DFT results

Q: What does r2SCAN with HSE06 band edges give for interstitial Cu in cubic BaF2 [Fm-3m]?
A: The unpaired electron number in the q = +2 state is 1, the unpaired electron number in the q = +1 state is 0.00, the unpaired electron number in the q = 0 state is 1 and the unpaired electron number in the q = -1 state is 0.00.

Task: estimate the r²SCAN result for the (001) surface plane of Ba3P3N7 [P2/c] (terminated by Ba over PN).
Answer: E_surf 1.1 J m⁻²

Q: What does r²SCAN give for chalcopyrite ZnGeAs2?
A: The calculated E_g^dir is 0.60 eV.
Experimentally, it has a band gap of 1.15 eV.

Task: estimate the r²SCAN result for the (001) surface plane of Ba4MgSi2N6 [Fddd] (terminated by Ba over Ba and 2 N) (remark: The ionisation energy lies outside the usual range, so it may be wrong).
Answer: depth of empty surface states below the conduction band minimum 1.57 eV and half the trace of the surface stress tensor (tensile positive) 0.6 N/m